Simulation summary

According to r²SCAN, a regular C–O bond in the interfacial region of SiO2 on 4H-SiC(1-100) (0.4 Å into the amorphous SiO2 from interface 1, total charge 0, reaction: C-O + H2 → C-H + H-O) (remark: one path at one site in one model; may include a change elsewhere in the stack; only H's modes are counted, with one too many at the saddle; not checked against measurements) has a zero-point correction to the forward barrier (with hydrogen) of 0.055 eV, a zero-point correction to the forward barrier (with deuterium) of 0.039 eV, a zero-point correction to the reverse barrier (with hydrogen) of -0.131 eV, a zero-point correction to the reverse barrier (with deuterium) of -0.093 eV, a zero-point correction to the reaction energy (with hydrogen) of 0.186 eV and a zero-point correction to the reaction energy (with deuterium) of 0.132 eV.
According to r²SCAN, a Si dangling bond (backed by two O and one Si) near the interface of SiO2 on Si(001) (model 2) (0.9 Å into the amorphous SiO2 from interface 1, total charge 0, reaction: Si-H + H2S → Si-SH + H2) (remark: one path at one site in one model; only H's modes are counted; not checked against measurements) has a zero-point correction to the forward barrier (with hydrogen) of -0.115 eV, a zero-point correction to the forward barrier (with deuterium) of -0.081 eV, a zero-point correction to the reverse barrier (with hydrogen) of -0.084 eV, a zero-point correction to the reverse barrier (with deuterium) of -0.059 eV, a zero-point correction to the reaction energy (with hydrogen) of -0.031 eV and a zero-point correction to the reaction energy (with deuterium) of -0.022 eV.